Computed values

1. amorphous In-Ga-Zn-O (In:Ga:Zn = 3:2:1), hydroxyl's O at interstitial H (charge +1): r²SCAN with a full core hole (remark: such values missed their lab check; a learned potential made the glass; some sites include a lasting rearrangement of the glass) 1σ dispersion of the change in X-ray absorption centroid position at the oxygen K edge over 32 sites 0.25 eV, defect-induced shift of the O K-edge XANES centroid for the same atom (mean of the 3 sites with 1 Ga + 1 Zn coordination) 0.77 eV, site-matched ΔE_c of the O K edge relative to the pristine host, averaged over 4 sites bonded to 2 In 0.94 eV, defect-induced shift of the O K-edge XANES centroid for the same atom (mean of the 8 sites with 2 In + 1 Ga coordination) 0.94 eV, defect-induced shift of the O K-edge XANES centroid for the same atom (mean of the 4 sites with 2 In + 1 Zn coordination) 0.81 eV, defect-induced shift of the O K-edge XANES centroid for the same atom (mean of the 5 sites with 1 In + 1 Ga coordination) 1.09 eV